Calculated properties

Br$_{8}$Na$_{2}$OsTl (P2/m, monoclinic) / r2SCAN+rVV10 / maximum integrated spin magnetization within an atomic sphere: 0.73 μB
pyrochlore Gd$_{2}$O$_{7}$Zr$_{2}$ / r²SCAN / maximum integrated spin magnetization within an atomic sphere: 6.86 μB / average spin splitting within 1 eV below the valence band maximum: 0.023 eV / average spin splitting within 1 eV above the conduction band minimum: 0.011 eV
Fe$_{3}$Gd$_{2}$Si$_{5}$ (P4/mnc, tetragonal) / r²SCAN / maximum integrated spin magnetization within an atomic sphere: 7.05 μB / energy of the lowest competing magnetic order relative to the lowest altermagnetic order: -1.4 meV per magnetic atom
VTeSe (P-1) / r2SCAN+rVV10 / maximum integrated spin magnetization within an atomic sphere: 1.41 μB / energy of the lowest competing magnetic order relative to the lowest altermagnetic order: -61 meV per magnetic atom